DFT results

Task: estimate the transition-state theory on r2SCAN+rVV10 result for the reaction O-H* + Ru(tmm)(CO)3 → O-Ru(CO)3(tmm·H)* (Ru(tmm)(CO)3 = tricarbonyl(trimethylenemethane)ruthenium) on dried a-SiO2 substrate with strained Si exposed at the surface and free OH at 1.4 groups/nm² (1.45 nm² cell, gas at 10 Pa) (remark: this method missed its lab check on sticking probabilities; a lower path may exist; one patch of a glass that a learned potential made; the product can fall back, so it assumes a further step that takes 1 s; the saddle covers only part of the step; the saddle may be that of another motion; the slab has a lower form).
Answer: log10 of net reaction events per site per second at 150 °C, disregarding competing reactions -4.9, log10 of net reaction events per site per second at 250 °C, disregarding competing reactions -6.5, log10 of net reaction events per site per second at 350 °C, disregarding competing reactions -7.7 and log10 of net reaction events per site per second at 450 °C, disregarding competing reactions -8.5

Q: What does hybrid DFT (HSE06) give for the argon interstitial (Ar_i) in zinc-blende SiC (in the lowest form on its migration path) (remark: not checked against measurements)?
A: The relaxation volume in charge state 0 is 18.9 Å^3.

Task: estimate the DD-RSH-CAM result for the molybdenum interstitial (Mo_i) in sinoite (Si2ON2) (remark: a lower state may be missing; a further charge may be stable; the carriers may be the host's own; a charge may not be stable; this method missed its lab check).
Answer: minimum stable charge state -4 e

Q: What does LAK on r2SCAN geometries give for an O atom (bonded to 1 In, 1 Ga and 1 Zn at 1.82 to 2.09 Å) in amorphous oxide with a metal composition of In:Ga:Zn = 1:2:1 (defect-free, quenched sample 3) (remark: such values missed their lab check; a learned potential made the glass)?
A: The ¹⁷O quadrupole coupling constant (C_Q) is 5.59 MHz.

Task: estimate the DFT (r2SCAN) result for cleavage through a sheet of Mg on Al sites in the (111) plane of Al (Fm-3m) (3.63 Mg per nm² or 1 per 4 primitive cells of the plane, neutral cell, cut between atomic planes 2.30 Å apart).
Answer: tensile stress across the cleavage plane when rigidly opened by 2.2 Å 2.31 GPa

Task: estimate the transition-state theory on rev-vdW-DF2//r2SCAN+rVV10 result for the reaction Ru(tmm)(CO)3 → Ru(tmm)(CO)2* + CO (Ru(tmm)(CO)3 = tricarbonyl(trimethylenemethane)ruthenium) at a full inhibitor layer of 2,2,6,6-tetramethyl-3,5-heptanedione (enol) (bound by Hthd + NH2* → C11H19O2* + NH3; 1.7 per nm²), less one molecule per cell, on a-Si3N4 with an areal density of 4.3 per nm² for NH2 and 4.3 per nm² for NH (1.16 nm² cell, gas at 10 Pa) (remark: not checked against measurements; its edge-sharing tetrahedra may be unusually reactive; one patch of a glass that a learned potential made; the reference layer relaxed to a lower form; the slab has a lower form; with estimated vibrations).
Answer: Arrhenius activation energy referenced to the adsorbed state at 250 °C 1.85 eV, log10 of the rate constant from the adsorbed state in s⁻¹ at 250 °C -4.4, decadic logarithm of the reverse reaction rate constant, k in s⁻¹, at 250 °C 7.6, Arrhenius-form activation energy for release of the gaseous product from the surface at 250 °C 0.15 eV, log10(k_des/s⁻¹) of the gaseous product at 250 °C 12.8 and lg of the reactive collision probability at the surface at 250 °C -17.0

Task: estimate the PBEsol on HSE06 geometries result for carbon substituting for oxygen (C_O) in m-HfO2 (charge +1, spin 1/2, on the O site with 3 Hf at a mean 2.08 Å, about C1 symmetry, nucleus: O with 3 Hf at 2.05 to 2.13 Å, 2.72 Å from the atom with the most spin) (remark: the sign means little, as η is near 1).
Answer: ¹⁷O quadrupolar coupling constant CQ -0.54 MHz

Task: estimate the HSE06-D3(BJ)//r2SCAN+rVV10 result for the etch step (*Si)2(*SiCl)SiCl → the surface without it + SiCl2(g) (SiCl2 leaving, with its neighbour's Cl; biaxially strained by -2%) on (2×1) Si(100) with one chlorine atom chemisorbed on each atom of the surface dimers (1.14 nm² cell) (remark: r2SCAN+rVV10 missed its lab check on barriers; for the first to leave a perfect terrace).
Answer: activation energy 4.82 eV and overall activation energy (maximum energy rise from any state to any later state, desorption included) 5.45 eV

Task: estimate the HSE06 + Boltzmann transport with a constant mean free path result for CaZn2Ge2 (No. 139) (r2SCAN structure) (remark: not checked against measurements).
Answer: three-axis average of the transverse orbital MR at a field-mean free path product of 100 T nm 2.9 %, three-axis average of the transverse orbital MR at a field-mean free path product of 1000 T nm 75 %, orbital LMR at B × MFP = 100 T nm (mean of three axes) 1.4 % and orbital LMR at B × MFP = 1000 T nm (mean of three axes) 18 %

Q: What does hybrid DFT (HSE06) give for oxygen vacancy in 3:2:1 amorphous In-Ga-Zn oxide (In:Ga:Zn cation ratio) (remark: a learned potential made the glass; not checked against measurements)?
A: The σ(Em,min) over sites, single vacancy hop, q = +2 is 0.38 eV.

Q: What does CCSD(T)//ωB97X-D3(BJ) give for the ScF⁺ + F + 2e⁻ channel in electron ionization of gaseous ScF2 (remark: not checked against measurements)?
A: The Eth (thermochemical, 0 K) is 13.21 eV.

Task: estimate the DFT (r2SCAN) result for a Σ = 13 (510) symmetrical tilt boundary about [001] in b.c.c. iron (remark: not checked against measurements; r2SCAN probably overstates its magnetism).
Answer: work of separation relative to the crystal's relaxed free surfaces 3.61 J m-2

Q: What does harmonic transition-state theory on optB88-vdW//rev-vdW-DF2 give for the reaction CF* → C* + F* on Co(0001) (remark: the same calculation in rev-vdW-DF2 missed its lab check on barriers)?
A: The log₁₀ of the forward rate constant kf (s⁻¹) at 200 °C is 0.7, the log₁₀ of the forward rate constant kf (s⁻¹) at 300 °C is 2.8, the log₁₀ of the forward rate constant kf (s⁻¹) at 400 °C is 4.4 and the log10 kb (s⁻¹ per site, unit coverages) at 300 °C is 0.6.

Task: estimate the CCSD(T)//PBE0-D3(BJ) result for the gas-phase reaction Al(acac)Cl2 → Al(CH3C(O)CHC(CH2)O)Cl2 + H (acac: acetylacetonate) (remark: not checked against measurements).
Answer: ΔH_rxn at 298 K 394.2 kJ mol⁻¹

Q: What does harmonic transition-state theory on RPBE//rev-vdW-DF2 give for the decomposition of adsorbed star-like C4 to adsorbed CCC and an adsorbed C atom over Ru(10-15) (star-C4: three bare carbon atoms around a fourth)?
A: The log₁₀ of the forward rate constant kf (s⁻¹) at 200 °C is 8.9, the log₁₀ of the forward rate constant kf (s⁻¹) at 300 °C is 9.7, the log₁₀ of the forward rate constant kf (s⁻¹) at 400 °C is 10.2 and the log10 kb (s⁻¹ per site, unit coverages) at 300 °C is -0.9.

Q: What does LAK on r2SCAN geometries give for an O atom (bonded to 2 In and 1 Ga; 2.83 Å from the defect) at an O vacancy holding one H (charge +1; as H on metal; the missing O was bonded to 2 In and 1 Ga; nearest metals Ga at 2.0 Å, In at 2.4 Å, In at 2.7 Å, In at 3.1 Å and In at 3.3 Å) in amorphous oxide with a metal composition of In:Ga:Zn = 10:1:1 (remark: such values missed their lab check; a learned potential made the glass)?
A: The ¹⁷O quadrupole coupling constant (C_Q) is 3.73 MHz.